Simulation summary

At the r2SCAN+U shifted to the HSE06 gap level, Ca6VO8 in I4/mmm, no. 139 shows a refractive index perpendicular to the c axis at 589 nm of 1.90 and a c-axis refractive index at 589 nm of 1.88. At the r2SCAN meta-GGA level, Ca3Pd2Ga2 in Pbcm shows a Pd 4d PDOS per atom integrated over occupied states of 9.5, an occupied Pd 4d band center relative to the Fermi level of -3.22 eV, a Ga 4s PDOS per atom integrated over occupied states of 1.5, an occupied Ga 4s band center relative to the Fermi level of -6.17 eV, a Ga 4p PDOS per atom integrated over occupied states of 2.9 and an occupied Ga 4p band center relative to the Fermi level of -1.81 eV. At the r2SCAN meta-GGA level, LaIrAuGe2 in P4/nmm, no. 129 shows an average Bader volume of La of 21.2 Å³, an average Bader volume of Ir of 23.1 Å³, an average Bader volume of Au of 22.6 Å³ and an average Bader volume of Ge of 16.3 Å³. At the r2SCAN meta-GGA level, ScPdAuSn in F-43m, no. 216 shows a wavelength of the reflectance dip of 440 nm and a reflectivity at the dip wavelength of 31 %. According to r2SCAN meta-GGA, Ni2SnGe in P-6m2, no. 187 has a nearest-neighbour spacing d(Ni–Ni) of 2.37 Å, a closest Ni–Ge contact distance of 2.48 Å and a closest Ni–Sn contact distance of 2.54 Å. At the r2SCAN meta-GGA level, Sc6RhPd2 in Immm, no. 71 shows a ΔEf of -0.6 eV atom⁻¹. At the r2SCAN meta-GGA level, SrAg3Ge in I4mm shows a small-sphere absorption in water over the 400–700 nm range of 19 μm²/μm³ and a small-sphere absorption in water over the 700–1350 nm range of 6.4 μm²/μm³. At the r2SCAN+rVV10 level, TlLuSe2 in R-3m shows an electron effective mass of 0.82 m0. At the r2SCAN+rVV10 level, Na2AgCdCl5 in Cmc2_1, no. 36 shows a mh* (∥ c) of 3.3 m0, a hole effective mass along the a axis of 13 m0 and an effective hole mass parallel to b of 14 m0. At the r2SCAN+rVV10 shifted to the HSE06 gap level, LaPmBr5 in P2_1/m, no. 11 (remark: 4f levels left out) shows a calculated absorption threshold measured from the band-gap energy of 0.17 eV, an E_onset (direct absorption, α = 10/μm) of 1.48 eV, an optical absorption coefficient for vertical transitions at a wavelength of 589 nm of 5.6 per μm and an ideal PCE at 0.5 μm absorber thickness (direct transitions only) of 25.7 %. At the r2SCAN+U level, Ba2FeSnO6 in P4/mmm, no. 123 shows a closest Fe–O contact distance of 1.92 Å, a closest Sn–O contact distance of 2.03 Å and a closest Ba–O contact distance of 2.79 Å. At the r2SCAN shifted to the HSE06 gap level, metanatrolite (Na2Al2Si3O10) in C2, no. 5 shows an E_onset (direct absorption, α = 1/μm) of 6.81 eV, a calculated absorption threshold measured from the band-gap energy of 0.38 eV, an E_onset (direct absorption, α = 10/μm) of 8.17 eV, an optical absorption coefficient for vertical transitions at a wavelength of 589 nm of 0.00 per μm and an ideal PCE at 0.5 μm absorber thickness (direct transitions only) of 0.0 %. At the r2SCAN+rVV10 level, C14H22O2 in P2_1, no. 4 shows a ΔEf of -0.2 eV atom⁻¹. According to r2SCAN meta-GGA, BaCaIn2Sn2 in P-3m1 has a mean net atomic charge of Ba from Bader analysis of 1.22 e, a mean net atomic charge of Ca from Bader analysis of 1.40 e, a mean net atomic charge of In from Bader analysis of -0.37 e and a mean net atomic charge of Sn from Bader analysis of -0.93 e. According to r2SCAN meta-GGA, Mg4Pt2GaAl in P-6m2 has an imaginary part of the interband dielectric function at 0.5 eV of 7.7, an imaginary part of the interband dielectric function at 0.75 eV of 10, an imaginary part of the interband dielectric function at 1 eV of 22, an imaginary part of the interband dielectric function at 1.25 eV of 16, an imaginary part of the interband dielectric function at 1.5 eV of 11 and an imaginary part of the interband dielectric function at 2 eV of 15. According to r2SCAN+rVV10, C15H14N2OSe in P-1, no. 2 has an energy above hull (E_hull) of 208 meV atom⁻¹, an atomization energy per atom of 5.00 eV atom⁻¹ and a theoretical density of 1.65 g/cm3. According to r2SCAN meta-GGA, Sr3Ga2Si in Pnma, no. 62 has an EFG tensor eigenvalue Vzz for Si of 1.49 ×10²¹ V/m² and an EFG asymmetry (Si) of 0.50. According to r2SCAN meta-GGA, Ba3Zn2 in P4/mmm, no. 123 has a closest Ba–Zn contact distance of 3.48 Å and a nearest-neighbour spacing d(Ba–Ba) of 3.96 Å. At the r2SCAN+rVV10 level, C6H5AgN2O2S in P2_12_12_1, no. 19 shows a hole DOS mass mdh of 14 m0, a valence band effective density of states Nv at 300 K of 1.4e+21 cm^-3 and a splitting of the top two valence bands of 0.00 eV. At the HSE06 hybrid DFT level, Sr3Sc2O5Se in P4/mmm shows a calculated Eg of 4.2 eV. At the r2SCAN meta-GGA level, Zr2FePdSb2 in I-42d, no. 122 shows a shear elastic modulus of 68.1 GPa, a Young's modulus E of 175 GPa, a Poisson's ratio of 0.29, a theoretical density of 8.12 g/cm3, an incompressibility K of 138 GPa and a universal anisotropic index of 0.02. At the r2SCAN meta-GGA level, La6MgZn5 in Immm, no. 71 shows a La 5d projected DOS at the Fermi level (states/eV per La atom) of 1.49, a La 4f projected DOS at the Fermi level (states/eV per La atom) of 0.14 and a Zn 3d projected DOS at the Fermi level (states/eV per Zn atom) of 0.019. At the r2SCAN meta-GGA level, W2Co3Pt4 in C2/m, no. 12 (remark: metallic, and in good metals electrons carry most of the heat) shows a Pugh's ratio B/G of 2.24, a longitudinal speed of sound of 4.89 km/s, a transverse speed of sound of 2.59 km/s, a Debye velocity of 2.89 km/s, a characteristic Debye temperature Θ of 358 K and a κ_min of 0.97 W m-1 K-1. According to r2SCAN+rVV10, CaAgSn2Te4 in P2/m, no. 10 has an average Bader volume of Ag of 21.9 Å³, an average Bader volume of Ca of 14.4 Å³, an average Bader volume of Sn of 24.2 Å³ and an average Bader volume of Te of 38.5 Å³.